r²SCAN+rVV10 predicts that hexagonal AlTa2CS2 [#194] has a formation energy from the elements of -0.76 eV per atom.